{"formula": "Ti", "sg": "P63/mmc", "case": "densely packed steps that alternate between A and B on the (0001) facet, unreconstructed, one layer high, from the vicinal (0 1 -1 11) surface with terraces 13.8 Å wide, mean of two alternating steps", "xc": "DFT (PBEsol)", "relaxation-induced lowering of the step energy E_step per repeat unit along the edge [meV]": 68, "number of extra broken bonds per step period relative to the terraces (3.41 Å cutoff)": 2, "translational period parallel to the ledge [Å]": 2.90, "step height h [Å]": 2.30}
{"formula": "Co", "sg": "P63/mmc", "case": "step edge parallel to [1-210] (vicinal tilt toward (10-10)) between (10-11) terraces, unreconstructed, terrace ending in a close pair of planes, one layer high, from the vicinal (40-43) surface with terraces 17.0 Å wide, second lowest-energy edge termination in PBEsol, whose least coordinated atom is Co with 6 neighbours", "xc": "DFT (PBEsol)", "relaxation-induced lowering of the step energy E_step per repeat unit along the edge [meV]": 92, "number of extra broken bonds per step period relative to the terraces (2.92 Å cutoff)": 2.56, "translational period parallel to the ledge [Å]": 2.45, "step height h [Å]": 1.87}